When Pnma YCuS2(001) on Fm-3m Li2Te(111) is calculated with r2SCAN+rVV10, the W$_{sep}$ is 0.36 J m⁻², the shortest interatomic distance across the interface is 2.50 Å and the interface dipole potential step ΔV is 0.49 eV.

When the β-Mg$_2$Si(110)/zinc-blende zinc telluride (110) interface is calculated with r2SCAN+rVV10, the W$_{sep}$ is 1.31 J m⁻², the shortest interatomic distance across the interface is 2.42 Å and the interface dipole potential step ΔV is -0.44 eV.